DFT results

According to r2SCAN, Cd(Mn) in Mn2O6Y (No. 162) (1 out of 6) has a unit-cell edge length a of 5.002 Å, a unit-cell edge length c of 4.800 Å, an average bond length at the dopant site (6 nearest neighbors) of 2.156 Å and a relative change in volume per atom of 3.454 %. According to HSE03, a sheet of Se10Sn2Ti2Zr has an ionization energy of 6.01 eV. According to HSE06, MgSSe3Zn3 (No. 8) has a formation enthalpy of -1.03 eV per atom. According to r2SCAN, Na(Fe) in FeGa3 (No. 136) (1 out of 8) (remark: doubtful) has a net μ_spin per cell of 1.055 Bohr magnetons and a highest spin magnetic moment among all atomic sites of 1.294 Bohr magnetons. According to HSE06, O4PbTi (No. 109) has a calculated largest gap near EF of 2.539 eV and a calculated occupied-unoccupied gap of 2.539 eV. At the PET-OMAD-S (machine-learned potential) level, Sb substituting for Sn (site 1 of 3) in La2Pd3ZnSn4 (C222) (1 in 12) shows a substitution energy E_sub of 0.03 eV. At the vdW-DF3-opt1 level, Ba2Pd9Sr (No. 12) (remark: doubtful: the average over energy may be far from the value at the Fermi level itself, and can even change the other way) shows a DOS near EF (about ±0.4 eV) of 0.685 states/eV per atom. According to r2SCAN, a sheet of ZrSnS2Te2 (Pm) (5 layers) (remark: doubtful) has a work function of 5.61 eV. According to SevenNet-0 (machine-learned potential), S(N) (next to 3 Hf and 3 Zr) in Hf3N8TiZr4 (No. 166) (1 out of 16) has a substitution energy E_sub of 2.17 eV. At the PBEsol level, the (110) face of AsW (No. 109) (7.1 Å thin film) shows a work function of 4.55 eV. According to vdW-DF-C09, Mo(Si) in β-O7Si2Y2 (No. 12) (1 out of 6) (remark: doubtful: it includes the strain energy of another functional's geometry) has a substitution energy E_sub of 4.75 eV. According to PET-MAD-S 1.6 (machine-learned potential), MoNb2Ta4 (No. 65) has a formation enthalpy of 0.06 eV per atom. At the PBEsol level, CoFeGe4La2 (No. 6) shows a unit-cell edge length a of 4.289 Å, a cell parameter along the b axis of 4.237 Å, a unit-cell edge length c of 8.578 Å, a mass density of 7.515 g/cm^3, an average nearest-neighbor distance of 2.532 Å and an average distance from Fe to its 5 nearest neighbors of 2.382 Å. According to HSE06+D3(BJ), a sheet of Br3Y (No. 148) (1-layer slab) (remark: doubtful) has an orientationally averaged effective hole mass (harmonic average) of 1.347 m_0. According to r2SCAN, the (001) surface of Nb4CrN5 (I4/m) (6.5 Å film) has a DOS near EF (about ±0.2 eV) of 0.385 states/eV per atom, a spin polarization P close to the Fermi level of 41.07 % and a highest spin magnetic moment among all atomic sites of 3.005 Bohr magnetons. According to r2SCAN, the (100) face of Au6NiPd (No. 139) (6.0 Å thin film) (remark: doubtful) has a work function of 5.14 eV. According to r2SCAN, Hf2MoPt (No. 123) has a unit-cell edge length a of 3.334 Å and a unit-cell edge length c of 6.487 Å. According to r2SCAN, Ga(Si) in chalcopyrite As2SiZn (No. 122) (with 25% gallium) has a unit-cell edge length a of 5.610 Å, a unit-cell edge length c of 11.03 Å, an average bond length at the dopant site (4 nearest neighbors) of 2.434 Å and a relative change in volume per atom of 1.082 %. According to LDA, the (101) face of Ir3Sc2Y (No. 123) (12.3 Å thin film) (remark: doubtful) has a DOS near EF (about ±0.2 eV) of 0.499 states/eV per atom. According to vdW-DF-C09, a sheet of Te3V (No. 11) (thickness of 2 layers) has a DOS near EF (about ±0.2 eV) of 0.620 states/eV per atom, a spin polarization P close to the Fermi level of 31.73 % and a highest spin magnetic moment among all atomic sites of 0.719 Bohr magnetons. At the LDA level, Co(Ni) in MgNi2Sb2Ti (No. 122) (1 out of 8) (remark: doubtful: it includes the strain energy of another functional's geometry) shows a substitution energy E_sub of 0.44 eV. According to r2SCAN, Co(Os) in Br4OsY4 (No. 15) (1 out of 4) has a unit-cell edge length a of 12.58 Å, a cell parameter along the b axis of 12.43 Å, a unit-cell edge length c of 6.660 Å, an average bond length at the dopant site (10 nearest neighbors) of 2.995 Å and a relative change in volume per atom of -0.103 %. According to PBEsol, the (010) face of Al2As3B (No. 44) (11.4 Å thin film) has a CBM depth below vacuum of 4.10 eV. According to MACE-MPA-0 (machine-learned potential), neutral V(Sr) in BaClNSr (No. 160) (vs. pure elements, 28 atoms/cell) has an energy of formation of 2.29 eV.